Calculated properties

Formula  Space group  Functional  Mean electron effective mass [electron masses]
AgHgAsS3  Cc  r²SCAN  0.61
Bi1 Co3 F12 Rb2  C2/m  r2SCAN+U  12.00